Calculated properties

Crystal & Space group & Case & Method & Result \\
\hline
SnFeLaBaO6 & Pc & spins ferromagnetic & r²SCAN & lattice constant a 5.720 Å; lattice constant b 5.744 Å; lattice constant c 9.869 Å; density 6.863 g/cm³; mean distance to the nearest neighbour 2.137 Å; β of the conventional cell 125.3 ° \\
SiGeC2 & P3m1 & at 8 GPa & HSE & lattice constant a 3.109 Å; lattice constant c 20.38 Å; density 4.855 g/cm³; mean distance to the nearest neighbour 1.891 Å; shortest distance from Si to its first shell of neighbours 1.863 Å; longest distance from Si to its first shell of neighbours 1.895 Å \\
PbMgSSe & R3m & -2.4% uniaxial strain along [0001] & GGA-PBEsol & lattice constant a 4.017 Å; lattice constant c 19.51 Å; density 6.259 g/cm³; mean distance to the nearest neighbour 2.755 Å; shortest distance from Pb to its first shell of neighbours 2.957 Å; longest distance from Pb to its first shell of neighbours 2.990 Å \\
AlMn3Cr2 & P4/mmm & at 5 GPa & r²SCAN & lattice constant a 2.790 Å; lattice constant c 8.465 Å; density 7.455 g/cm³; mean distance to the nearest neighbour 2.381 Å; shortest distance from Cr to its first shell of neighbours 2.336 Å; longest distance from Cr to its first shell of neighbours 2.436 Å \\